DFT results

Stillinger-Weber (force field) predicts that ordered Cd0.5Hg0.5Se0.5Te0.5 (P3m1) has a wavenumber of the lowest-lying optical phonon at the Brillouin zone centre (negative if imaginary) of 52.10 cm-1.